First-principles data

- cubic strontium chloride, +2% (001) biaxial strain: PET-OMat-S (machine-learned potential) minimum optical phonon frequency ω$_{min}$ at the Γ point (imaginary modes negative) 115.8 cm-1